First-principles data

Task: estimate the TPSS result for Ag$_6$SnSb (P4/mmm).
Answer: calculated energy band gap 0.00 eV